Calculated properties

revTPSS run on trigonal CaSiTeO₆ (P312) finished: formation energy = -2.2 eV/atom
LDA run on rhombohedral Bi₄Te₂Se (R3̄m) finished: formation energy = -0.2 eV/atom
r²SCAN run on chalcopyrite CdGeP₂ finished: formation energy = -0.2 eV/atom; vs experimental value: formation enthalpy -0.252 eV/atom
r²SCAN run on monoclinic KLa₂NbO₆ (C2/m) finished: formation energy = -3.3 eV/atom
r2SCAN+rVV10 run on hexagonal AlS (P6₃/mmc) finished: formation energy = -1.0 eV/atom
r2SCAN+rVV10 run on tetragonal La₄GeP₂ (I4̄2d) finished: formation energy = -1.4 eV/atom
r²SCAN run on 6H-SrMnO3 (P63/mmc) finished: formation energy = -2.6 eV/atom
r²SCAN run on tetragonal Zn₂SiTe₄ (I4̄) finished: formation energy = -0.3 eV/atom
r²SCAN run on tetragonal ScTiO (P4/nmm) finished: formation energy = -2.1 eV/atom
HSE06 run on monoclinic NaMg(SO₄)F·2H₂O (P2₁/m) finished: formation energy = -1.8 eV/atom
r²SCAN run on orthorhombic Fe₅Ir₇ (Cmmm) finished: formation energy = -0.1 eV/atom
r²SCAN run on Y4RuIn3 (Im-3m) finished: formation energy = -0.5 eV/atom
r2SCAN+rVV10 run on monoclinic AuI₂ (C2/m) finished: formation energy = 0.0 eV/atom
r2SCAN+rVV10 run on scheelite-type YVO4 (I41/a) finished: formation energy = -3.3 eV/atom
r²SCAN run on cubic MgNi₄Pt (F4̄3m) finished: formation energy = -0.1 eV/atom
r²SCAN run on rhombohedral Dy₂Hg₃ (R3̄m) finished: formation energy = -0.5 eV/atom
r²SCAN run on rhombohedral NaSr₃RuO₆ (R3̄c) finished: formation energy = -2.4 eV/atom
r2SCAN+rVV10 run on monoclinic Ag₃HgBr₃ (C2/m) finished: formation energy = -0.3 eV/atom
r²SCAN run on orthorhombic Cu₂ZnSiSe₄ (Pmn2₁) finished: formation energy = -0.5 eV/atom
r²SCAN run on tetragonal Sm₅Ir₂Tl (I4/mcm) finished: formation energy = -0.7 eV/atom
r2SCAN+rVV10 run on monoclinic Nb₂Se₃ (P2₁/m) finished: formation energy = -1.0 eV/atom
r²SCAN run on Y4Ni3Ge (Pmm2) finished: formation energy = -0.5 eV/atom
r²SCAN run on orthorhombic Ho₂HgPb₃ (Amm2) finished: formation energy = -0.5 eV/atom
r²SCAN run on LaZr4Se8 (R-3m) finished: formation energy = -1.7 eV/atom
HSE06 run on AgPt2Se3 (P-3m1) finished: formation energy = -0.4 eV/atom
HSE06 run on TiSn7O16 (Immm) finished: formation energy = -1.9 eV/atom
r²SCAN run on orthorhombic FeAl₃Si₂ (Pbcn) finished: formation energy = -0.1 eV/atom
r²SCAN run on monoclinic Pb₂TeO₅ (C2/c) finished: formation energy = -1.3 eV/atom
r²SCAN run on wolframite InNbO₄ finished: formation energy = -2.5 eV/atom
r²SCAN run on rhombohedral Ba₃SrMg₂Te₂O₁₂ (R3m) finished: formation energy = -2.5 eV/atom
r2SCAN+U run on trigonal BaAg₂MnV₂O₈ (P3̄) finished: formation energy = -2.1 eV/atom
r²SCAN run on CrFe11Si4 (R-3m) finished: formation energy = -0.2 eV/atom